First-principles data

## AlHMe2 adsorbed on Si(100)-(2×1), with one Cl on each dimer atom, coverage 0.85 per nm², intact
r2SCAN+rVV10 results
remark: at best metastable, as a reacted form is lower in r2SCAN+rVV10
surface deformation energy: 0.25 eV
adsorbate strain energy (distortion/interaction analysis): 0.07 eV
interaction energy of the deformed adsorbate and surface: -0.75 eV
nonlocal dispersion contribution to the adsorption energy: -0.29 eV

## CH₃ adsorbed on α-cristobalite SiO₂(101) with 2.4 × 10¹⁴ OSiMe3 and 2.4 × 10¹⁴ OH per cm², molecular adsorbate, areal density 0.61 nm⁻²
r2SCAN+rVV10 results
remark: distant slab atoms move, so it may depend on the cell's size; one of several forms of this termination; at best metastable, as a reacted form is lower in r2SCAN+rVV10
surface deformation energy: 0.07 eV
adsorbate strain energy (distortion/interaction analysis): 0.00 eV
interaction energy of the deformed adsorbate and surface: -0.32 eV
nonlocal dispersion contribution to the adsorption energy: -0.17 eV
zero-point energy change upon adsorption (ΔZPE): 0.07 eV
highest-frequency harmonic mode of the adsorbate: 3290 cm-1